Task: estimate the r2SCAN+rVV10 result for TiPdAs (P-62m).
Answer: E_f -0.8 eV per atom

Q: What does r2SCAN give for Tm2Au2Sn (P42/mnm)?
A: The E_f is -0.9 eV per atom.

Q: What does r2SCAN give for Nb6Si5 (Ibam)?
A: The E_f is -0.6 eV per atom.

Q: What does r2SCAN give for TaNb2Sn (P4/mmm)?
A: The E_f is -0.1 eV per atom.

Task: estimate the r2SCAN result for CaNdO2 (I41/amd).
Answer: E_f -3.0 eV per atom

Task: estimate the r2SCAN+U result for Cu2Ge3O8 (C2/m).
Answer: E_f -1.5 eV per atom

Task: estimate the r2SCAN result for SrOs3RhB4 (P-1).
Answer: E_f -0.4 eV per atom

Q: What does r2SCAN give for W2IrB2 (Pnnm)?
A: The E_f is -0.3 eV per atom.

Q: What does PBEsol give for Zr3B4N (R-3m)?
A: The E_f is -1.3 eV per atom.

Task: estimate the r2SCAN+rVV10 result for TiTa2SbTe6 (Fmm2).
Answer: E_f -0.5 eV per atom

Q: What does r2SCAN give for LiSc2MgTi2B12 (P6mm)?
A: The E_f is -0.7 eV per atom.

Q: What does rev-vdW-DF2 give for CaBi (Fm-3m)?
A: The E_f is -0.6 eV per atom.

Q: What does r2SCAN give for Co2Pt6BeSi3 (F-43m)?
A: The E_f is -0.6 eV per atom.

Q: What does r2SCAN+U give for HfVO3 (Cmcm)?
A: The E_f is -3.2 eV per atom.

Task: estimate the PBEsol result for YbTc2 (P63/mmc).
Answer: E_f 0.0 eV per atom

Q: What does r2SCAN give for Sc3GaO (Pm-3m)?
A: The E_f is -1.6 eV per atom.

Task: estimate the r2SCAN result for W2ReC3 (P63/mmc).
Answer: E_f 0.0 eV per atom

Q: What does r2SCAN+rVV10 give for K5SnP3 (P21/c)?
A: The E_f is -0.5 eV per atom.

Task: estimate the r2SCAN result for NbNiIr (Pnma).
Answer: E_f -0.4 eV per atom

Task: estimate the r2SCAN result for Tm2Re3Os (P63/mmc).
Answer: E_f -0.4 eV per atom

Q: What does HSE06 give for HgCd3Sb3As2P3 (P21)?
A: The E_f is -0.1 eV per atom.

Q: What does r2SCAN give for FeMo3S4 (P-1)?
A: The E_f is -0.7 eV per atom.

When As2S3 (orpiment, P21/c) is measured, the formation enthalpy is -22.156 kcal/mol (298 K).
Task: estimate the rev-vdW-DF2 result for As2S3 (P63).
Answer: E_f -0.1 eV per atom

Task: estimate the HSE06 result for SrNb2Se4 (Pbcm).
Answer: E_f -1.4 eV per atom